{"compound": "Sc4GaS3", "space_group": "Pm-3m", "method": "r2SCAN", "mean atomic volume [Å³ per atom]": 18.5}
{"compound": "Cs7B12H12", "space_group": "Pm-3", "method": "r2SCAN", "mean atomic volume [Å³ per atom]": 26.4}
{"compound": "Sr5Mg4NiMn6Pt4O30", "space_group": "C2/m", "method": "r2SCAN", "mean atomic volume [Å³ per atom]": 13.2}
{"compound": "C8H8Br", "space_group": "C222", "method": "r²SCAN+rVV10", "mean atomic volume [Å³ per atom]": 11.0}
{"compound": "In5GaSn", "space_group": "Pbcm", "method": "r2SCAN", "mean atomic volume [Å³ per atom]": 25.6}
{"compound": "Rb3NaCuSiAs3", "space_group": "P-6", "method": "r²SCAN+rVV10", "mean atomic volume [Å³ per atom]": 28.8}
{"compound": "ScBi2", "space_group": "P4/nmm", "method": "r2SCAN", "mean atomic volume [Å³ per atom]": 27.9}
{"compound": "ThSn2O6", "space_group": "Pca2_1", "method": "r2SCAN", "mean atomic volume [Å³ per atom]": 13.0}